First-principles data

Crystal & Symmetry & Theory & Mean electron mass [m_e] \\
\hline
rhombohedral Ca2BiSbO6 & R-3 & mBEEF & 0.55 \\